Computed values

formula; symmetry; system; theory; remark; result
pristine Ru(0001); -; "surface Ru atom (bonded to 9 Ru, and to Ti of the adsorbate; level with the adsorbate-free surface's top heavy atom) beside the adsorbed product of the step Ti(NMe2)4 → Ti(NMe2)3* + NMe2*, coverage 0.99 per nm²"; RPBE ΔSCF on r2SCAN+rVV10 geometries; "its lab check passed, but had no case like this; the product may have lower forms"; "Ru 3d5/2 binding energy (referenced to the Fermi level, calibrated to one measured line) 279.58 eV; Ru 3d5/2 binding energy shift relative to the substrate peak -0.42 eV"
unmodified ZrO2(-111) in the monoclinic phase; -; ordered monolayer of the thiol C11H24S (R-SH → RS* + H*, R = undecyl, H* on a surface anion); r2SCAN+rVV10 on rev-vdW-DF2 geometries; "not checked against measurements; a small difference, which magnifies errors; at one density or more, protons moved, so the layer isn't quite the equation's product"; reaction energy per additional molecule as coverage goes from 2.25 to 4.51 nm⁻² (negative if favourable) -1.7 eV
the gas-phase silylation GaF3 + SiH2Cl2 → Ga(SiHCl2)F2 + HF; -; -; PW6B95-D3(BJ)//ωB97X-D3(BJ); not checked against measurements; ΔH of reaction at 298 K 41.3 kJ/mol
amorphous 1:3:6 indium-gallium-zinc oxide; -; "Ga atom (bonded to 5 O; to 4 O without the defect; 2.67 Å from the defect) at interstitial H (charge -1; as a hydroxyl; nearest metals Zn at 2.4 Å, Zn at 2.4 Å, Zn at 2.6 Å, Ga at 2.7 Å and Ga at 2.8 Å)"; r2SCAN; "such values missed their lab check; a learned potential made the glass; metals trap two of the electrons, and in HSE06 such forms are almost never as stable as charge +1; includes a lasting rearrangement of the glass"; "NQCC C_Q for Ga-71 -15.7 MHz; ηQ 0.74"
SiI* dissociation to I* + Si* over Si-terminated CoSi2(111); -; -; r2SCAN+rVV10//rev-vdW-DF2; the same calculation in rev-vdW-DF2 missed its lab check; activation energy (Ea) relative to the adsorbed reactant state 0.73 eV
tetragonal (P42/nmc) HfO2 co-doped with 3.12 at.% La and 3.12 at.% Nb (cation basis); -; stress-free, one quasi-random Hf30LaNbO64 cell; r2SCAN+rVV10; "not checked against measurements; the tetragonal cell is distorted, and is tetragonal only on average"; "min(apc, bpc, cpc) 5.070 Å; intermediate edge length of the pseudocubic cell 5.088 Å; max(apc, bpc, cpc) 5.219 Å"
H-terminated Si(100)-(2×1), one H per surface dimer atom; -; reaction PH3 → PH2* + H* (opening one of the surface's Si-Si bonds), 1.18 nm² cell, gas at 10 Pa; transition-state theory on HSE06-D3(BJ)//r2SCAN+rVV10; "r2SCAN+rVV10 missed its lab check on sticking probabilities; the product can fall back, so it assumes a further step that takes 1 s"; "log10 of the net turnover frequency in s⁻¹ at 150 °C, neglecting competing reactions -13.1; log10 of the net turnover frequency in s⁻¹ at 250 °C, neglecting competing reactions -10.4; log10 of the net turnover frequency in s⁻¹ at 350 °C, neglecting competing reactions -8.6; log10 of the net turnover frequency in s⁻¹ at 450 °C, neglecting competing reactions -8.5"
SiH4/Ge(100)-(2×1) with SH and H on opposite ends of each dimer and every SH on the same side of the row; -; coverage 0.78 per nm², intact; r2SCAN+rVV10; -; "shortest adsorbate-surface Si(ads)···H(surf) contact (non-bonded) 2.88 Å; largest Δd(Si-H) on adsorption 0.003 Å"
an O vacancy near the interface of HfO2/SiO2 on Si(001); -; 0.3 Å into the Si from interface 1, the upper (001) face of Si against SiO2, total charge +1, reaction: Si-H-Si → Si-Si + H on a nearby anion; HSE06 + transition-state theory with a kT/h prefactor; "one path at one site in one model; the products have a lower arrangement; not checked against measurements"; "log10 of the ZPE-corrected reverse rate constant in s⁻¹ at 125 °C -3.4; log10 of the ZPE-corrected reverse rate constant in s⁻¹ at 400 °C 3.5"
low-density amorphous InGaZnO4 (5.53 g/cm³); -; "In atom (neighbours O at 2.06, 2.07, 2.11 and 2.38 Å; H at 1.99 Å; nearest metal Zn at 3.21 Å; 1.99 Å from the defect) at interstitial H (charge -1; as H on metal; nearest metals In at 2.0 Å, In at 2.0 Å, Zn at 2.4 Å, Zn at 2.9 Å and In at 3.1 Å)"; r2SCAN; "such values missed their lab check, which had only other elements; a learned potential made the glass; usually not the lowest form at this charge"; "¹¹⁵In quadrupolar coupling constant C_Q -257 MHz; ηQ 0.73"
gaseous CoI(CO); -; name: carbonyliodocobalt; ωB97M-V//ωB97X-D3(BJ); spin-contaminated; "Co 3d character of the excess-electron orbital in the relaxed anion 66 %; Co 4s character of the excess-electron orbital in the relaxed anion 31 %; rms radius of the added electron's orbital at the anion equilibrium geometry 1.3 Å"
O-vacancy defect in amorphous Ga2O3; -; mean over sites; HSE06 (relaxed in HSE06); "a learned potential made the glass; not checked against measurements"; lowest single-hop barrier, charge +2, vacancy moving 0.59 eV
germanium (space group Fd-3m) with a substitutional bismuth concentration of 1.4×10²¹ atoms/cm³ (3.12 at.%); -; periodic array of neutral dopants, at the undoped r2SCAN lattice, no spin-orbit coupling, conduction band edge taken at L; r2SCAN; not checked against measurements; number of free electrons per dopant atom 1
substrate-free Hf0.5Zr0.5O2 film with a thickness of 16 cation layers, cut parallel to the (110) plane of the polar Pca21 crystal; -; polar axis c, Hf and Zr in alternate planes, bare; r2SCAN+rVV10; not checked against measurements; "average nearest-neighbour bond length in cation plane 1 counted inwards from the surface (mean of upper and lower faces) 2.069 Å; average nearest-neighbour bond length in cation plane 2 counted inwards from the surface (mean of upper and lower faces) 2.133 Å; average nearest-neighbour bond length in cation plane 3 counted inwards from the surface (mean of upper and lower faces) 2.136 Å; average nearest-neighbour bond length in cation plane 4 counted inwards from the surface (mean of upper and lower faces) 2.140 Å; average nearest-neighbour bond length in cation plane 5 counted inwards from the surface (mean of upper and lower faces) 2.140 Å; average nearest-neighbour bond length in cation plane 6 counted inwards from the surface (mean of upper and lower faces) 2.140 Å"
SiBr2I adsorbed on Si-terminated ZrSi2(021) (axes c < a < b); -; -; rev-vdW-DF2; -; "shortest silicon-silicon bond from adsorbate to surface 2.30 Å; minimum bond length from adsorbed-species bromine to surface zirconium 3.13 Å; minimum bond length from adsorbed-species iodine to surface silicon 2.74 Å; minimum bond length from adsorbed-species iodine to surface zirconium 3.08 Å; longest Br-Si bond length in the adsorbate 2.31 Å; adsorbate Si–I bond length 2.84 Å"
tetragonal WSi2 (tungsten disilicide); I4/mmm, No. 139; isolated [110] wire in vacuum, 1.65 nm in diameter,, 72 atoms per repeat, as W24Si48; r2SCAN; "not checked against measurements; magnetic here, unlike the bulk, perhaps spuriously"; "energy per atom relative to the bulk crystal at 0 K 0.524 eV atom⁻¹; excess energy per unit nominal surface area at 0 K 2.57 J m-2"
MgO; Fm-3m; N migration by the interstitial mechanism, path: the lowest for long-range travel, charge +1; r2SCAN; "the supercell may bias an open shell's anisotropy; not checked against measurements"; "migration barrier at a hydrostatic volumetric strain of -1.5% 2.379 eV; migration barrier at a hydrostatic volumetric strain of +1.5% 2.378 eV; lowest migration barrier over all orientations under -2% biaxial strain in the (001) plane 2.236 eV; lowest migration barrier over all orientations under +2% biaxial strain in the (001) plane 2.201 eV; lowest migration barrier over all orientations with uniaxial stress along [110] giving -1% strain 2.374 eV; lowest migration barrier over all orientations with uniaxial stress along [110] giving +1% strain 2.297 eV"
CaF2-type nickel disilicide; -; platinum incorporated on the nickel sublattice (Pt_{Ni}); RPBE; not checked against measurements; triply degenerate eigenvalue of the elastic dipole tensor (> 0 for dilatation of the crystal) 8.0 eV
Me-amd adsorbed on Al-terminated θ-CuAl2(001); -; Me-amd: N,N'-dimethylacetamidinate; RPBE//rev-vdW-DF2; the same calculation in rev-vdW-DF2 missed its lab check; ΔEf (vs. CH4(g), NH3(g), H2(g)) 4.07 eV
4H-silicon carbide; -; lithium interstitial defect (Li_{i}), 4H polytype, charge +1, no free-carrier scattering, averaged over directions; PBEsol (partly with r2SCAN force constants) + T-matrix and Boltzmann transport; "the same calculation in r2SCAN missed its lab check on dopants that give free carriers; the defect's scattering is probably a little low"; "κph (T = 300 K, n_def = 1 × 10¹⁷ cm⁻³) 425 W/mK; κph (T = 300 K, n_def = 1 × 10¹⁸ cm⁻³) 424 W/mK; κL at room temperature with 1 × 10¹⁹ defects/cm³ 413 W/mK; κ_latt(300 K) at a defect concentration of 1×10²⁰ cm⁻³ 345 W/mK; kL (300 K, defect conc. 1e21 cm⁻³) 198 W/mK"
CClBr3⁻(g) → CBr3(g) + Cl⁻(g); -; -; ωB97M-V//ωB97X-D3(BJ); not checked against measurements; dissociation energy (T = 0 K) 0.81 eV
gaseous TiCl3(NH3); -; name: amminetrichlorotitanium; binary-encounter-Bethe (BEB) theory on Hartree-Fock orbitals with an ωB97M-V threshold; "not checked against measurements; its ionization threshold is unsure; Hartree-Fock's electronic state may differ from DFT's"; "k_ion (Maxwellian electrons, kBT = 2 eV) 3.6e-16 m³/s; k_ion (Maxwellian electrons, kBT = 3 eV) 3e-15 m³/s; k_ion (Maxwellian electrons, kBT = 5 eV) 2e-14 m³/s; k_ion (Maxwellian electrons, kBT = 10 eV) 1.1e-13 m³/s"
non-crystalline SiO2 with 4.1 surface OH groups per square nanometer; -; "reaction [C2H3O2]* + Hf(MeCp)2Me2 → Me* + [C2H3O2]Hf(MeCp)2Me (Hf(MeCp)2Me2 = dimethylbis(methylcyclopentadienyl)hafnium) at a full inhibitor layer of acetic acid (bound by AcOH + OH* → C2H3O2* + H2O; 3.4 per nm²), 1.45 nm² cell"; optB88-vdW//r2SCAN+rVV10; "not checked against measurements; an unconfirmed saddle; one patch of a glass that a learned potential made; the slab has a lower form"; "TS energy relative to separated reactants 0.27 eV; activation barrier from the adsorbed state 1.40 eV"
wet-etch step in which aqueous H3O⁺ hydrolyzes the Si-C bond of a Si(OH)3-CH2SiH3 cluster representing SiC or SiCO; -; 1 further explicit water, etchant at 1 mol/L, dissociative path; LC-ωPBE-D3(BJ)/SMD//B3LYP-D4; "this method missed its lab check; with so few waters the separated reactants lie too high, so the etchant seems too reactive"; "G_rel of the reactant complex (RC) at 25 °C, with the infinitely separated reactants set to zero 23.6 kJ/mol; ΔG(TS1) vs. separated reactants (H transfer, 25 °C) 151.2 kJ/mol; ΔG for forming the first intermediate from the separated reactants at 25 °C, prior to bond cleavage 127.9 kJ/mol; free energy of INT2 (bond broken, no replacement group bound) with respect to the isolated reactants at 25 °C 108.9 kJ/mol; Gibbs free energy of the product complex relative to the separated reactants at 25 °C -28.2 kJ/mol"
wurtzite AlN with Ca on 16.7% of the cation sites and Zr on 16.7% of the cation sites; -; (0001) film at +2% biaxial strain, one quasi-random Al32Ca8Zr8N48 cell; r2SCAN+rVV10; this method missed its lab check; k_t² 18.2 %
wz-AlN with a cation-site Cr concentration of 25%; -; stress-free, one quasi-random Al36Cr12N48 cell, lowest unconstrained path found for polarization reversal in 48 formula units; PBEsol; "not checked against measurements; a structure has almost no gap, so the k-mesh may be too coarse; an electronic state is unsure"; transition-state energy for polarization switching, relative to the initial polar state 87.3 meV per formula unit
amorphous HfO2 with 6.7 OH per nm²; -; "reaction O-H* + HfCp2Cl2 → O-Hf(C5H5)2Cl* + HCl (HfCp2Cl2 = dichlorobis(cyclopentadienyl)hafnium) at a full inhibitor layer of butanethiol (bound by BuSH + OH* → C4H9S* + H2O; 3.3 per nm²), less one molecule per cell,, 1.19 nm² cell"; rev-vdW-DF2//r2SCAN+rVV10; "not checked against measurements; one patch of a glass that a learned potential made"; energy of the separated products relative to the separated reactants -0.06 eV
SiH2SiH2 on Si-terminated HfSi(210) (b < c < a setting); -; -; r2SCAN+rVV10//rev-vdW-DF2; the same calculation in rev-vdW-DF2 missed its lab check; formation energy w.r.t. SiH4(g) + H2(g) -1.81 eV
Zn in place of one Ru atom 0.2 Å below the Ru/Si-terminated CsCl-type RuSi(110) surface; -; -; RPBE on rescaled rev-vdW-DF2 geometries; the same calculation in rev-vdW-DF2 missed its lab check on pure metals; "substitution energy of Zn for Ru relative to bulk Zn and bulk Ru 1.11 eV; segregation energy E_seg with respect to the same type of site at a depth of 4.2 Å (negative if this site is favoured) -1.67 eV"
interstitial O in amorphous In-Ga-Zn oxide (In:Ga:Zn = 1:1:2); -; at a site where it rests at charge 0 as a peroxide ion, with O bonded to Zn at 1.96 Å, In at 2.16 Å, and O bonded to Zn at 2.00 Å, Zn at 2.25 Å, Fermi level at the conduction band minimum, against ½O2; r2SCAN; "a learned potential made the glass; not checked against measurements, and a related check on crystals missed; one site in one model"; "energy required to form the defect in charge state 0 0.72 eV; energy required to form the defect in charge state -2 -0.58 eV"
AlN(0001) with 3/4 ML of F (1 ML = one per top-layer Al atom); -; "Si atom (in Cl3Si; bonded to 3 Cl, and to F of the surface) of reacted SiCl4 (split into Cl3Si (on F) and Cl (on Al)), coverage 1.00 per nm²"; PBEsol ΔSCF on r2SCAN+rVV10 geometries; "not checked against measurements; the slab has an unscreened polarization field; other products may be lower"; EB(Si 2p3/2) − EB(Si 2p3/2 of Si bonded to 4 Cl in gas-phase SiCl4) 0.69 eV
non-crystalline Si3N4 with 4.3 surface NH2 and 4.3 surface NH per square nanometer; -; reaction N-H* + Zr(NMe2)4 → N-Zr(NMe2)3* + HNMe2 (Zr(NMe2)4 = tetrakis(dimethylamido)zirconium), 1.16 nm² cell; optB88-vdW//r2SCAN+rVV10; "r2SCAN+rVV10 missed its lab check on barriers; crowded by its periodic images; its edge-sharing tetrahedra may be unusually reactive; one patch of a glass that a learned potential made; the slab has a lower form"; "activation barrier from the adsorbed state 0.35 eV; TS energy relative to separated reactants -0.98 eV"